| formula | method | result |
|---|---|---|
| Mo0.75W0.25Se2 on WSe2 | r2SCAN+rVV10 with HSE06 band edges | conduction-band offset (Mo$_{0.75}$W$_{0.25}$Se$_2$ minus WSe$_2$) -0.216 eV |
| MoSeS on MoSe2 | r2SCAN+rVV10 with HSE06 band edges | conduction-band offset (MoSeS minus MoSe$_2$) -0.497 eV |
| Sb2Te2Se on BiI3 | r2SCAN+rVV10 with HSE06 band edges | conduction-band offset (Sb$_2$Te$_2$Se minus BiI$_3$) 0.193 eV |
| 2D heterostructure SnS/MoSe$_2$ | r2SCAN+rVV10 with HSE06 band edges | conduction-band offset (SnS minus MoSe$_2$) 0.775 eV |
| 2D heterostructure ZrNBr/HfS$_3$ | r2SCAN+rVV10 with HSE06 band edges | conduction-band offset (ZrNBr minus HfS$_3$) 0.234 eV |
| MoSTe on WSe2 | r2SCAN+rVV10 with HSE06 band edges | conduction-band offset (MoSTe minus WSe$_2$) 0.207 eV |
| 2D heterostructure HfNCl/In2Se3-tet | r2SCAN+rVV10 with HSE06 band edges | conduction-band offset (HfNCl minus In$_2$Se$_3$-tet) -0.122 eV |
| WTeSe on PdSe2 | r2SCAN+rVV10 with HSE06 band edges | conduction-band offset (WTeSe minus PdSe$_2$) -0.243 eV |
| 2D heterostructure MgAl$_2$Se$_4$/MoSTe | r2SCAN+rVV10 with HSE06 band edges | conduction-band offset (MgAl$_2$Se$_4$ minus MoSTe) -0.025 eV |
| 2D heterostructure WTe$_2$/MoS$_2$ | r2SCAN+rVV10 with HSE06 band edges | conduction-band offset (WTe$_2$ minus MoS$_2$) 0.517 eV |
| WTeSe on PtSe2 | r2SCAN+rVV10 with HSE06 band edges | conduction-band offset (WTeSe minus PtSe$_2$) 0.165 eV |
| GaS on TiNBr | r2SCAN+rVV10 with HSE06 band edges | conduction-band offset (GaS minus TiNBr) 1.835 eV |
| 2D heterostructure WSTe/PdSe$_2$ | r2SCAN+rVV10 with HSE06 band edges | conduction-band offset (WSTe minus PdSe$_2$) 0.629 eV |
| 2D heterostructure W$_{0.5}$Mo$_{0.5}$S$_2$/MoS$_2$ | r2SCAN+rVV10 with HSE06 band edges | conduction-band offset (W0.5Mo0.5S2 minus MoS2) 0.162 eV |
| 2D heterostructure antimonene/HgI$_2$ | r2SCAN+rVV10 with HSE06 band edges | conduction-band offset (antimonene minus HgI$_2$) 0.367 eV |
| 2D heterostructure MoS$_2$/HfSeS | r2SCAN+rVV10 with HSE06 band edges | conduction-band offset (MoS$_2$ minus HfSeS) 0.553 eV |
| 2D heterostructure phosphorene/WS$_2$ | r2SCAN+rVV10 with HSE06 band edges | conduction-band offset (phosphorene minus WS$_2$) -0.017 eV |
| GaGeTe on ZrNCl | r2SCAN+rVV10 with HSE06 band edges | conduction-band offset (GaGeTe minus ZrNCl) 0.829 eV |
| PbFI on MoSSe | r2SCAN+rVV10 with HSE06 band edges | conduction-band offset (PbFI minus MoSSe) -0.530 eV |
| 2D heterostructure HfNI/WTeS | r2SCAN+rVV10 with HSE06 band edges | conduction-band offset (HfNI minus WTeS) 0.501 eV |
| 2D heterostructure W$_{0.75}$Mo$_{0.25}$S$_2$/MoSeTe | r2SCAN+rVV10 with HSE06 band edges | conduction-band offset (W0.75Mo0.25S2 minus MoSeTe) -0.468 eV |
| 2D heterostructure PbFI/WSi$_2$N$_4$ | r2SCAN+rVV10 with HSE06 band edges | conduction-band offset (PbFI minus WSi$_2$N$_4$) -1.221 eV |
| 2D heterostructure PtSSe/SnSb$_2$Te$_4$ | r2SCAN+rVV10 with HSE06 band edges | conduction-band offset (PtSSe minus SnSb$_2$Te$_4$) 0.646 eV |
| 2D heterostructure PtTeSe/MoTe$_2$ | r2SCAN+rVV10 with HSE06 band edges | conduction-band offset (PtTeSe minus MoTe$_2$) -0.557 eV |